DFT results

tetragonal CuHg<sub>2</sub>GaTe<sub>4</sub> (I-4); PET-OMat-S (machine-learned potential); E<sub>f</sub> -0.22 eV/atom